Calculated properties

Calculations on V_N in Ca6GaN5 (space group P6_3/mcm) (Wyckoff position 4d (1/3, 2/3, 0)) with r2SCAN with HSE06 band edges (remark: further charges may be stable) yield a number of unpaired electrons (q = +2) of 1 and a number of unpaired electrons (q = +1) of 0.00.

Calculations on O_i in InGaO3 (space group R-3) (Δμ at the growth limit of lowest defect ΔHf) with r2SCAN with HSE06 band edges yield an E_form (EF at midgap) of 3.42 eV.

Calculations on Ge_i in Tl2GeSe3 (space group P-1) with HSE (remark: further charges may be stable) yield a (2+/0) thermodynamic transition level above the valence band edge of 1.28 eV and a (2+/0) thermodynamic transition level below the conduction band edge of 0.31 eV.

With r2SCAN with HSE06 band edges, we obtain for Pd_La in LaPdSbO6 (space group P312) (reservoirs: phases into which the host would decompose) an E_form (EF at midgap) of 2.56 eV.

With r²SCAN, we obtain for DyMo6S8 Chevrel phase a formation energy per atom of -1.1 eV per atom.

Calculations on the (001) facet of sodium aluminum tetrafluoride (space group Cmcm) (outermost layer half a plane of F, subsurface NaAlF) with r²SCAN yield an offset of occupied surface levels above the VB edge of 0.86 eV, a depth of empty surface states below the conduction band minimum of 0.18 eV and an isotropic part of the surface stress tensor (positive for tension) of 1.1 N/m.

With r2SCAN with HSE06 band edges, we obtain for S_i in K3VO3S (space group P2_1/m) a (2+/+) thermodynamic transition level above the valence band edge of 0.59 eV, a (2+/+) thermodynamic transition level below the conduction band edge of 3.74 eV, a (+/0) thermodynamic transition level above the valence band edge of 0.60 eV, a (+/0) thermodynamic transition level below the conduction band edge of 3.74 eV, a (-/2-) thermodynamic transition level above the valence band edge of 3.70 eV and a (-/2-) thermodynamic transition level below the conduction band edge of 0.63 eV.

With r²SCAN, we obtain for the (111) surface of VFe (space group Pm-3m) (ending in half a plane of V over Fe) an outward shift δz of outer V atoms with respect to mid-slab of -0.11 angstrom.